DFT results

We ran DFT-HSE06 on CsKS (space group P4/nmm) and found that its E$_{form}$ is -1.10 eV/atom.
When Ta$_{2}$NbIr (space group P4$_{2}$/mmc) is calculated with DFT-HSE06 (remark: doubtful: it includes the strain energy of another functional's geometry), the E$_{form}$ is -0.59 eV/atom.
We ran DFT-r2SCAN on LaMn$_{2}$AlGaGe (space group P4mm) (remark: doubtful: it relaxed to a cell whose proportions differ from the given one's by over 8%) and found that its E$_{form}$ is -0.28 eV/atom.
When PdRh2Zn (space group I-4m2) is calculated with DFT-PBEsol, the E$_{form}$ is -0.17 eV/atom.
When Fe$_{3}$PbSi$_{2}$ (space group P$\bar{6}$m2) is calculated with DFT-r2SCAN, the E$_{form}$ is 0.18 eV/atom.
When Sn3Be3Se4Te2 (space group P3m1) is calculated with r²SCAN+SOC, the E$_{form}$ is -0.37 eV/atom.
We ran PBEsol+SOC on ScTiRh (space group P4/nmm) (remark: doubtful: it includes the strain energy of another functional's geometry) and found that its E$_{form}$ is -0.58 eV/atom.
We ran DFT-HSE06 on CuInAg (space group P2$_{1}$/m) (remark: doubtful: it includes the strain energy of another functional's geometry) and found that its E$_{form}$ is -0.01 eV/atom.
When ordered Sn$_{0.5}$Ge$_{0.5}$AsSe (space group Pnna) is calculated with DFT (LDA), the E$_{form}$ is -0.12 eV/atom.
When thallium bismuth disulfide (space group R3m) is calculated with SCAN, the E$_{form}$ is -0.41 eV/atom.
When RbK₂P (space group #225) is calculated with MACE-MPA-0+D3(BJ) (machine-learned potential), the E$_{form}$ is -0.24 eV/atom.
When Mg$_{2}$ZnO$_{3}$ (space group Cc) is calculated with SevenNet-0 (machine-learned potential), the E$_{form}$ is -2.25 eV/atom.
We ran DFT-PBEsol on WS3 (space group P4/ncc) and found that its E$_{form}$ is -0.35 eV/atom.
We ran PET-OMAD-S (machine-learned potential) on NaLiTe (space group P4/nmm) and found that its E$_{form}$ is -0.99 eV/atom.
When TaVMoP$_{3}$ (space group Cm) is calculated with DFT-r2SCAN, the E$_{form}$ is -0.84 eV/atom.
We ran DFT-HSE06 on InFeBr6 (space group P-1) and found that its E$_{form}$ is -0.81 eV/atom.
When SrZnInGa$_{2}$ (space group Imm2) is calculated with PET-OMAD-S (machine-learned potential), the E$_{form}$ is -0.38 eV/atom.
We ran r²SCAN+D3(BJ) on Hf$_{2}$TaSe$_{4}$Te$_{2}$ (space group C2/m) and found that its E$_{form}$ is -1.11 eV/atom.
When SrAuZn$_{2}$Sn (space group I4mm) is calculated with SG4, the E$_{form}$ is -0.43 eV/atom.
When ScCl$_{2}$Br (space group C2/m) is calculated with DFT (LDA), the E$_{form}$ is -2.28 eV/atom.
We ran vdW-DF-C09 on NbNi$_{2}$ (space group Cmcm) (remark: doubtful: it includes the strain energy of another functional's geometry) and found that its E$_{form}$ is -0.28 eV/atom.
When Ca$_{3}$Ag$_{2}$Ga (space group P4/mmm) is calculated with DFT (LDA), the E$_{form}$ is -0.39 eV/atom.
We ran r²SCAN+SOC on VMoGe$_{4}$ (space group C2/m) and found that its E$_{form}$ is -0.09 eV/atom.
We ran DFT-r2SCAN on HfMo$_{3}$N$_{4}$ (space group Pm$\bar{3}$m) (remark: doubtful: two programs disagree under PBEsol) and found that its E$_{form}$ is -0.57 eV/atom.